Simulation summary

compound & space group & method & result \\
\hline
Sc$_{2}$AlSn$_{2}$ & Immm & r2SCAN meta-GGA & interband ε$_{2}$ at 3 eV 15; interband ε$_{2}$ at 5 eV 11 \\
Sc$_{3}$WB$_{7}$ & Cmcm & r2SCAN meta-GGA & interband ε$_{2}$ at 0.5 eV 62; interband ε$_{2}$ at 0.75 eV 28; interband ε$_{2}$ at 1 eV 30; interband ε$_{2}$ at 1.25 eV 26; interband ε$_{2}$ at 1.5 eV 18; interband ε$_{2}$ at 2 eV 16 \\